Computed values

Task: estimate the HSE06 result for CoSn(SO₄)₂ (P1̄).
Answer: calculated energy band gap 4.73 eV

Q: What does r2SCAN shifted to the HSE06 gap give for Ca₃Si₈P₁₄ (P2₁/c)?
A: The nc(589 nm) is 3.46, the n (E ∥ b, λ = 589 nm) is 3.60 and the refractive index at 589 nm normal to the bc plane is 3.67.

Task: estimate the r2SCAN result for titanium sesquisulfide (P2₁/m).
Answer: Ti 3d orbital occupancy per atom 2.8, Ti 3d-band center vs. EF (occupied states) -3.13 eV, S 3p orbital occupancy per atom 4.6 and S 3p-band center vs. EF (occupied states) -4.19 eV

Q: What does r2SCAN give for Na₂BiS₃ (P1̄)?
A: The ⟨q_Bader⟩(Na) is 0.86 e, the ⟨q_Bader⟩(Bi) is 1.23 e and the ⟨q_Bader⟩(S) is -0.99 e.